MgCdSn₂P₄ (space group I4̄) was studied in DD-r2SCANH with spin-orbit coupling, where its calculated band gap equals 1.87 eV. CoNi24Bi15S16 (space group Pm) was studied in r2SCAN+rVV10, where its calculated band gap equals 0.00 eV.